{"compound": "gas-phase reaction cyclo[C(CH3)(SiI3)CHCHCHCH] → cyclo[CHCHCHCHCI(CH3)] + SiI2", "method": "r²SCAN-D4//PBE0-D3(BJ)", "remark": "not checked against measurements", "reaction enthalpy at 298 K [kJ/mol]": 275.5}
{"compound": "Si–Si scission by aqueous N(CH3)4⁺/OH⁻ in Si(SiH3)2(OH)-SiH3 (Si cluster model)", "system": "3 more waters included explicitly, 1 mol dm⁻³ etchant with its components already associated, proceeds associatively", "method": "r²SCAN-D4/SMD//B3LYP-D4", "remark": "this method missed its lab check", "Gibbs free energy of the product complex relative to the separated reactants at 25 °C [kJ/mol]": -93.5}
{"compound": "Si(001)-(2×1) with no spectator adsorbates around the reaction site", "system": "reaction AsH2* → AsH* + H* (decomposition of an adsorbed fragment; the group's H moves to a surface Si atom that is bonded to its site, and its As atom bonds to a surface Si atom that is bonded to its site) at neighbouring atoms of two dimers in one row (Si-AsH2 and Si-H), 2.36 nm² slab cell", "method": "HSE06-D3(BJ)//r²SCAN+rVV10", "remark": "r2SCAN+rVV10 missed its lab check on barriers; a state with two lone dangling bonds may have a lower, spin-polarized form; the reference surface isn't in its lowest form", "activation energy [eV]": 0.50, "reverse barrier [eV]": 0.94}
{"compound": "Pt5Ti3", "space_group": "Ibam", "system": "after r2SCAN structural relaxation, unit cell with a < c < b", "method": "DFT-HSE06", "ballistic conductance per unit area across the (001) plane [×10¹⁵ S/m²]": 0.328, "ballistic conductance per unit area across the (100) plane [×10¹⁵ S/m²]": 0.410, "ballistic conductance per unit area across the (010) plane [×10¹⁵ S/m²]": 0.316, "ballistic conductance per unit area across the (110) plane [×10¹⁵ S/m²]": 0.398, "ballistic conductance per unit area across the (101) plane [×10¹⁵ S/m²]": 0.387, "ballistic conductance per unit area across the (011) plane [×10¹⁵ S/m²]": 0.339}
{"compound": "(2×2) phase of fcc-site O on Ir(111) at 1/4 ML coverage", "system": "C atom (in C3H5O; bonded to O and C, and to O of the surface) of reacted EtCOOH (split into C3H5O (on Ir and O) and OH (on Ir)), at a coverage of 0.98/nm²", "method": "RPBE ΔSCF on r²SCAN+rVV10 geometries", "remark": "not checked against measurements; other products may be lower", "shift in carbon 1s binding energy from that of C bonded to 2 O and C in propionic acid vapor, once the pre-adsorption surface work function is added [eV]": -2.42}
{"compound": "the transition state of the gas-phase oxidative addition Ru(CO)4 + CH4 → RuH(CH3)(CO)4", "system": "singlet path", "method": "ωB97X-D3(BJ)", "modulus of the imaginary frequency ω‡ [cm^-1]": 1046, "sum of Hirshfeld atomic charges Σq over the fragment from reactant 1 [e]": 0.07}
{"compound": "Ag in place of one W atom in the top plane of the W(100) surface", "method": "BEEF-vdW on rescaled rev-vdW-DF2 geometries", "remark": "the same calculation in rev-vdW-DF2 missed its lab check on pure metals", "substitution energy of Ag for W relative to bulk Ag and bulk W [eV]": -0.48, "energy of segregation from the corresponding site 4.6 Å deep to this site (negative if favorable) [eV]": -3.25}
{"compound": "Pb3Zr5Te", "space_group": "P6_3/mcm", "system": "r2SCAN lattice parameters and atomic positions", "method": "DFT-HSE06", "v_F (Fermi-surface average) [×10⁵ m/s]": 4.52}
{"compound": "Cr on Hf's site in free-standing monolayer 1T-HfS2", "method": "rev-vdW-DF2", "remark": "depends on the cell's size; a lower bound, as the guest's own compounds aren't counted; not checked against measurements", "E_f (q = 0, Hf-rich, μ_Cr = μ(bcc Cr)) [eV]": 3.76, "E_f (q = 0, S-rich, μ_Cr = μ(bcc Cr)) [eV]": -0.96}
{"compound": "SiOCH model surface of methylated a-SiO2 (2.8 Si-CH3/nm², 1.4 OH/nm²)", "system": "tris(acetylacetonato)ruthenium adsorbed on a full inhibitor layer of acetic acid (bound by AcOH + OH* → C2H3O2* + H2O; 0.7 per nm²), lateral cell area: 1.45 nm²", "method": "r²SCAN+rVV10", "remark": "crowded by its periodic images; one patch of a glass that a learned potential made; the slab may have a lower form", "minimum O(molecule)–H(surface) distance [Å]": 2.41, "vertical position of the precursor's Ru atom relative to the topmost non-hydrogen atom of the unperturbed layer, positive above [Å]": 1.4, "Bader net charge of the adsorbate [e]": 0.01}
{"compound": "the reaction Mo(NH2)Cl4* → Mo(NH)Cl4* + H* on Mo/N-terminated β-Mo2N(001)", "method": "harmonic transition-state theory on optB88-vdW//rev-vdW-DF2", "remark": "the same calculation in rev-vdW-DF2 missed its lab check on barriers", "log₁₀ of the forward rate constant k_f (s⁻¹) at 200 °C": 0.8, "log₁₀ of the forward rate constant k_f (s⁻¹) at 300 °C": 3.0, "log₁₀ of the forward rate constant k_f (s⁻¹) at 400 °C": 4.5, "log10(k_rev/s⁻¹) at 300 °C, per site at unit coverages": 1.8}
{"compound": "Si2ON2", "space_group": "Cmc21", "system": "Ni on Si's site", "method": "DFT-r2SCAN", "number of unpaired electrons (q = -1)": 3, "number of unpaired electrons (q = -2)": 2, "number of unpaired electrons (q = -3)": 1, "Ni local moment for q = -1 (PAW sphere) [μ_B]": 1.88, "Ni local moment for q = -2 (PAW sphere) [μ_B]": 1.59, "Ni local moment for q = -3 (PAW sphere) [μ_B]": 1.01}
{"compound": "amorphous Ga-Zn oxide (Ga:Zn = 1:1)", "system": "O atom (bonded to 2 Ga and 1 Zn; 3.29 Å from the defect) at an O vacancy (charge +2; the missing O was bonded to 2 Ga and 1 Zn; nearest metals Zn at 2.7 Å, Ga at 2.7 Å, Ga at 3.1 Å, Zn at 3.7 Å and Ga at 3.8 Å)", "method": "HSE06 on r²SCAN geometries", "remark": "such values missed their lab check; a learned potential made the glass", "NQCC C_Q for ¹⁷O [MHz]": 6.54}
{"compound": "reaction TaCp(CO)4* → Ta(CO)4* + (Cp)* on Al-terminated Al3Ta(110)", "method": "harmonic transition-state theory on optB88-vdW//rev-vdW-DF2", "remark": "the same calculation in rev-vdW-DF2 missed its lab check on barriers", "log₁₀ of the forward rate constant k_f (s⁻¹) at 200 °C": 7.3, "log₁₀ of the forward rate constant k_f (s⁻¹) at 300 °C": 8.3, "log₁₀ of the forward rate constant k_f (s⁻¹) at 400 °C": 9.1, "log10(k_rev/s⁻¹) at 300 °C, per site at unit coverages": -2.0, "log₁₀ of the surface reaction probability per collision from the gas phase at 300 °C": -2.6}
{"compound": "wurtzite gallium nitride", "system": "Li incorporated on the Ga sublattice (Li_Ga), charge 0, Cs but nearly C3v symmetry, local vibrational mode: the 2nd highest of 5, mainly a stretch of N-Li, in a phonon gap", "method": "DFT-r2SCAN", "fractional contribution to the kinetic energy of the mode from one nitrogen atom located 2.10 Å from the defect lithium": 0.53, "KE(defect Li)/KE(mode)": 0.20, "fractional contribution to the kinetic energy of the mode from one nitrogen atom located 2.16 Å from the defect lithium": 0.06, "fractional contribution to the kinetic energy of the mode from one nitrogen atom located 1.95 Å from the defect lithium": 0.02}
{"compound": "θ-copper dialuminide", "system": "Co incorporated on the Cu sublattice (Co_Cu)", "method": "RPBE", "remark": "not checked against measurements", "defect relaxation volume [Å^3]": -4.0, "formation energy sensitivity to equibiaxial tensile strain in the (001) plane, ∂E_form/∂ε [meV/%]": 19, "dE_f/dε (uniaxial stress ∥ [100], tensile ε > 0) [meV/%]": 6}
{"compound": "zinc-blende Ge0.5Si0.5", "system": "Er substituting for Ge", "method": "DFT-HSE06", "remark": "not checked against measurements", "highest stable defect charge state [e]": 1, "q_min (lowest stable charge state) [e]": -1}
{"compound": "P-4m2 Si3Ge with 7.5×10²⁰ Bi atoms/cm³ occupying 2.08% of the Si positions", "system": "ordered alloy, periodic array of neutral dopants, site beside 2 Si and 2 Ge, at the undoped r2SCAN lattice, site symmetry mm2, no spin-orbit coupling", "method": "LAK on r²SCAN geometries", "remark": "not checked against measurements; another form is close in energy, and other methods may prefer it", "Fermi energy measured from the bottom of the conduction band for rigid filling of the undoped host bands with as many electrons [eV]": 0.365, "density of states at the Fermi energy for a rigid-band model of the pristine host with equal electron density [per eV per cm³]": 4.4e+21}
{"compound": "hydroxylated (-111) facet of m-HfO2 bearing 2.3 terminal and 2.3 bridging OH groups plus 2.3 adsorbed H2O per nm²", "system": "O atom (in CHO2; bonded to C; accepting 3 H bonds from O) of reacted HCOOH (split into CHO2 (on Hf) and H (on O)), at a coverage of 0.76/nm²", "method": "PBEsol ΔSCF on r²SCAN+rVV10 geometries", "remark": "its lab check passed, but had no case like this; other products may be lower", "O 1s XPS peak position on a binding-energy scale zeroed at the adsorbate-free surface's vacuum level and calibrated with one measured line [eV]": 536.98, "binding energy offset of the oxygen 1s photoemission peak from the substrate's own peak [eV]": 2.09}
{"compound": "free-standing Hf0.5Zr0.5O2 slab (parent phase: polar orthorhombic Pca21, orientation: (111), cation layers: 3)", "system": "c as the polar axis, Hf layers alternating with Zr layers, 45 Å² surface cell with 1 H⁺ bound to the negative side and 1 OH⁻ to the positive side", "method": "r²SCAN+rVV10", "remark": "not checked against measurements", "⟨q_Bader⟩ of cations in cation layer 1 (numbered from the surface that P points to) [e]": 2.65, "⟨q_Bader⟩ of cations in cation layer 2 (numbered from the surface that P points to) [e]": 2.67, "⟨q_Bader⟩ of cations in cation layer 3 (numbered from the surface that P points to) [e]": 2.65}
{"compound": "gas-phase dissociation Mn(EtCp) → Mn + EtCp", "method": "B2GP-PLYP-D3(BJ)//ωB97X-D3(BJ)", "remark": "not checked against measurements", "BDE at 0 K [eV]": 2.28}
{"compound": "wurtzite GaN with B on 16.7% of the cation sites", "system": "(0001) film at +1% biaxial strain, one quasi-random Ga40B8N48 cell, uniform polarization reversal through the layered hexagonal structure", "method": "r²SCAN+rVV10", "average volume per cation in the transition-state structure [Å^3]": 21.74, "c/a (TS)": 1.683, "calculated electronic band gap (at the transition state) [eV]": 2.15}
{"compound": "bare alpha-Al2O3 (0001)", "system": "Al atom (bonded to 3 C, and to 3 O of the surface) of intact adsorbed AlMe3, at a coverage of 0.73/nm²", "method": "r²SCAN ΔSCF on r²SCAN+rVV10 geometries", "remark": "its lab check passed, but had no case like this; its calibration, in a metal, may not carry over; at best metastable, as a reacted form is lower", "Al 2p3/2 XPS peak position on a binding-energy scale zeroed at the adsorbate-free surface's vacuum level and calibrated with one measured line [eV]": 79.88}
{"compound": "a-In-Zn-O (cation ratio In:Zn = 1:3)", "system": "Zn atom (bonded to 4 O; 3.15 Å from the defect) at an O vacancy (charge 0; the missing O was bonded to 1 In and 3 Zn; nearest metals Zn at 1.6 Å, Zn at 1.8 Å, In at 1.9 Å, Zn at 3.1 Å and Zn at 3.2 Å)", "method": "LAK on r²SCAN geometries", "remark": "such values missed their lab check; a learned potential made the glass; it may ionize in a larger cell", "⁶⁷Zn NQCC (C_Q) [MHz]": -19.1}